Simulation summary

Within PBEsol + SOC, Zr6PtSb2 (space group P-62m, #189) is found to have a λ_e-ph of 0.37, a partial λ of the lowest three phonon branches relative to λ_tot of 28 %, a superconducting transition temperature of 0.15 K, a superconducting Tc from anisotropic theory of 0.18 K, a McMillan T_c of 0.17 K and an Allen–Dynes T_c of 0.18 K.

Within r²SCAN, Ca2MgPt2 (space group Immm, #71) is found to have a λ_e-ph of 0.22, a partial λ of the lowest three phonon branches relative to λ_tot of 34 %, a superconducting transition temperature of 0.00 K, a superconducting Tc from anisotropic theory of 0.00 K, a phonon-enhanced Sommerfeld coefficient of 6.1 mJ/(K² mol of formula units) and an electronic density of states N(E_F) for both spin directions of 0.42 per eV per atom.

Within PBEsol + SOC, eta-AuSn4 (space group Ccce, #68) is found to have a λ_e-ph of 0.69, a partial λ of the lowest three phonon branches relative to λ_tot of 25 %, a superconducting transition temperature of 1.9 K, a superconducting Tc from anisotropic theory of 1.9 K, a McMillan T_c of 2.1 K and an Allen–Dynes T_c of 2.2 K. Experiment gives AuSn4 (orthorhombic, Aea2) a superconducting temperature of 2.38 K.

NiCu (space group P4/nmm, #129) was studied in GGA-PBEsol, where its λ_ep (minority spin) equals 0.36 and its minority-spin transport electron-phonon coupling constant equals 0.44.